DFT results

Formula  Case  Functional  Remark  Energy of reaction for ligand uptake [eV]
α-AlF3(01-12) at its sixfold site  reaction Al(C2H5)2* + F* + Zn(C2H5)2(g) → Al(C2H5)3* + ZnF(C2H5)(g) at a top Al atom (originally bonded to 6 F), 1.92 nm² cell  r²SCAN+rVV10  not checked against measurements; a state may be metastable  2.03